DFT results

When a sheet of GeSeTe (Pmm2, orthorhombic) (5 layers) is calculated with r2SCAN+rVV10 (remark: doubtful), the work function Φ is 4.64 eV.

When the (010) surface of BaCaO2 (Pnma, orthorhombic) (3.7 Å film) is calculated with r2SCAN+rVV10, the E_vac − E_VBM is 2.43 eV.

We ran PBEsol on the (100) surface of CdVO3 (Pnma) (7.1 Å film) and found that its magnetic moment per atom is 0.20 μ_B/atom.

When the (11-20) surface of LuCuSi (P63/mmc) (6.1 Å film) is calculated with N12, the work function Φ is 4.04 eV.

We ran r2SCAN+rVV10 on Ni5As (C2/m) and found that its formation energy from the elements is -0.07 eV per atom.

We ran HSE06 on a neutral missing Ga atom (next to 1 N) in Ga3N2P (P3m1, trigonal) (24-atom cell, from the pure elements) (remark: doubtful: it includes the strain energy of another functional's geometry) and found that its ΔEf is 2.01 eV.

We ran HSE06 on the (110) surface of Al4LaY5 (P4/mmm, tetragonal) (10.0 Å film) and found that its calculated energy band gap is 0.00 eV.

We ran r²SCAN on a Li-on-Sn substitution in hexagonal SnTi3 (1 in 6) and found that its D(E) averaged from about 0.4 eV below to about 0.4 eV above EF is 1.053 states/eV per atom.

When a Ge-on-Bi substitution in Ba2Bi2O2Se3 (C2/m, monoclinic) (1 in 6) is calculated with PBEsol, the calculated widest gap in the density of states around EF is 0.978 eV and the calculated highest occupied to lowest unoccupied eigenvalue gap is 0.000 eV.

When the (100) surface of FrRb2TaTe4 (I-42m, tetragonal) (8.7 Å film) is calculated with HSE06, the surface energy γ is 0.13 J/m^2.

We ran BEEF-vdW on the (100) surface of CuEuOSe (P4/nmm, tetragonal) (3.9 Å film) (remark: doubtful: it includes the strain energy of another functional's geometry) and found that its surface energy γ is 0.53 J/m^2.

When the (110) surface of AuAg4Sn (Amm2) (7.7 Å film) is calculated with MACE-MPA-0 (machine-learned potential) (remark: doubtful: the cells may differ in a second way, such as a distortion that only some of them made, so their differences needn't come from the stated change), the surface energy γ is 0.50 J/m^2.

When the (100) surface of Fe4Ni5 (I4/mmm, tetragonal) (3.8 Å film) is calculated with PBEsol, the magnetic moment per atom is 1.60 μ_B/atom.

When the (110) surface of AgCaSr (I4mm, tetragonal) (10.7 Å film) is calculated with r²SCAN, the surface energy γ is 0.49 J/m^2.

We ran r²SCAN on an Al-on-Fe substitution (site 1 of 3) in Fe3PdTi4 (P4/mmm, tetragonal) (1 in 12) (remark: doubtful) and found that its substitution energy is -0.47 eV.

When the (110) surface of Sr2Ta2O7 (strontium pyrotantalate) (C2/m, monoclinic) (5.6 Å film) is calculated with HSE06, the E_vac − E_CBM is 2.14 eV.

When a (110) film of YMnAu4 (about 8 Å thick, with Cu for the outermost Au) is calculated with PBEsol, the magnetic moment per atom is 0.70 μ_B/atom.

When a neutral Si-on-Ru antisite (12-fold site) in Zr4Ru7Si6 (Im-3m) (34-atom cell, from the pure elements) is calculated with r2SCAN+D3(BJ), the ΔEf is -0.64 eV.

We ran LDA on the (110) surface of SbSc2Te (P4/mmm, tetragonal) (8.7 Å film) (remark: doubtful: it includes the strain energy of another functional's geometry) and found that its surface energy γ is 0.64 J/m^2.

When AsFMgO4Pb (C2/c, monoclinic) is calculated with mBJ, the conduction-band effective mass is 1.12 m₀.

When a Sb-on-Bi substitution (site 1 of 2) in Bi4SiTe7 (P-3m1, trigonal) (1 in 16) is calculated with HSE06 (remark: doubtful: it includes the strain energy of another functional's geometry), the substitution energy is 0.27 eV.

When the (100) surface of Br3ClGeRb2 (Immm, orthorhombic) (7.8 Å film) is calculated with HSE06, the calculated direct gap Eg,dir is 2.312 eV.

We ran PBEsol+DMFT on MoO8Tl2W (Immm, orthorhombic) and found that its maximum PM-phase persistent d-shell moment is 0.678 μ_B, its max. instantaneous d moment is 1.693 μ_B and its quasiparticle mass renormalisation is 1.600.

When a neutral Cu self-interstitial in Au2Cu4Pt (I4/mmm, tetragonal) (28-atom cell) is calculated with PBEsol, the D(E) averaged from about 0.4 eV below to about 0.4 eV above EF is 0.332 states/eV per atom.